First-principles data

cubic Mo in Im$\bar{3}$m, no. 229, Cu_Mo-H_i pair, 108-site supercell, pair separation 1.68 Å, 2 common host neighbors, H coordinated by 3 Mo
functional: r2SCAN
shortest hydrogen-molybdenum distance: 1.89 Å